Sc3Se2S2 [Cmmm]; r²SCAN; bulk modulus 74 GPa
Zn3Zr3N [Fd-3m], interstitial P atom (P(i)); r²SCAN; binding energy of one added P atom 0.04 eV; volume that one added P atom takes up 14.9 Å³; change of the cell's net moment with one P atom added 0.00 μB
OsBaB [P4/nmm]; r²SCAN; largest atomic moment 0.16 μB; magnetisation 0.00 T; size of the spin polarisation at Fermi level 0.00 %; lead of parallel spins over the best other order -23 meV per magnetic atom
Zn2Cu4La [Pnma]; r2SCAN+rVV10; density 8.11 g/cm³; energy above competing phases 15 meV/atom; cohesive energy 3.65 eV/atom; states at Fermi level 0.49 per eV per atom
(110) IrNbTa2 surface [Fm-3m]; the study of adsorption in HSE06 (starting from r2SCAN's structures); adsorption energy of H by HSE06 -1.04 eV; adsorption energy of CH3 by HSE06 -0.20 eV; adsorption energy of H less that of CH3 by HSE06 -0.85 eV
AlCdAsSe [R3m]; HSE; net magnetic moment 0.0 μB/atom
Sc5HfN6 [C2/m]; r²SCAN (remark: 100% if the elements aren't told apart); share of the equilibrium shape on its main form of face 67 %
AuGeTe [Pmn21]; r²SCAN; net magnetic moment 0.0 μB/atom
VSCl [Pmmn]; r2SCAN+D4; barrier to sliding 4.47 meV/Å²
AgRb2AsS4 [P-1]; an optimally tuned hybrid with spin-orbit coupling; calculated band gap 3.6 eV
(10-1) Mo3TiAs4 surface [Pm]; r²SCAN; adsorption energy of whole H2O in r2SCAN -1.13 eV
WTi15Si16 [Cm]; r²SCAN; net magnetic moment 0.0 μB/atom
manganese orthogermanate [Pnma]; HSE06, on the structure from r2SCAN+U; electronic permittivity 3.52
ZnMg3O4 [Pm-3m]; r²SCAN; volume 9 Å³/atom
Zr3Hf6N [Cmc21]; r²SCAN; bulk modulus 117 GPa
CuZn2InSe4 [I-42m]; HSE; net magnetic moment 0.0 μB/atom
HfCr2 [Fd-3m], no spin; r²SCAN; density 10.69 g/cm³; cohesive energy 4.35 eV/atom; states at Fermi level 0.498 per eV per atom; vs experiment: HfCr2 (C14, P63/mmc): density = 10.2 g/cm³
Ga2MgSiN4 [Pmn21]; r2SCAN+rVV10; bulk modulus 196 GPa
(001) NiSmSb2 surface [P4/nmm]; the study of adsorption in HSE06 (starting from r2SCAN's structures) (remark: on one of two sides that nearly tie); adsorption energy of H by HSE06 -0.06 eV; adsorption energy of H less that of Cl by HSE06 2.23 eV
Sc5Se3 [Pnma]; r2SCAN+rVV10; elongation of the equilibrium shape 1.18; flatness of the equilibrium shape 1.05; share of the equilibrium shape on its main form of face 40 %; mean surface energy of the equilibrium shape 0.984 J/m²; formation energy of a 5 nm particle -1.124 eV per atom; sphericity of the equilibrium shape 0.93
CaIn2Se4 [R-3m]; r2SCAN+rVV10; formation energy -1.1 eV/atom
(100) NbTi3N4 surface [Pm-3m]; RPBE; adsorption energy of CO by RPBE -0.846 eV
Ga4SnS7 [Pc]; HSE; calculated least direct gap 3.56 eV; calculated band gap with spin-orbit coupling 3.31 eV; vs experiment: band gap = 3.1 eV (monoclinic)
CdAs2 [I4122], (411) surface; r2SCAN+rVV10; surface energy 0.7 J/m2
Ba3In2O5Cl2 [I4/mmm]; HSE; calculated least direct gap 3.86 eV; calculated band gap with spin-orbit coupling 2.92 eV
Ag3In [Fm-3m]; r²SCAN; net magnetic moment 0.0 μB/atom
V2Mo2O11 [Pnma]; r2SCAN+U; shear modulus 18 GPa; Young's modulus 46 GPa
zinc-blende cadmium telluride [F-43m]; HSE; calculated least direct gap 1.52 eV; calculated band gap with spin-orbit coupling 1.22 eV; vs experiment: band gap = 1.5 eV (sphalerite, at Γ), band gap = 1.44 eV (β, 300 K)
PtNb2Te6 [C2/m]; r2SCAN+rVV10; volume 27 Å³/atom
Ga8CoY2 [P4/mmm]; r²SCAN; calculated band gap 0.0 eV
Ir3Si2 [P-3m1], interstitial Ne; r²SCAN; binding energy of one added Ne atom -4.18 eV; volume that one added Ne atom takes up 7.3 Å³; change of the cell's net moment with one Ne atom added 0.00 μB
Tl2Sm [Cmmm]; RPBE (remark: −0.11 eV on another face); adsorption energy of H by RPBE -0.44 eV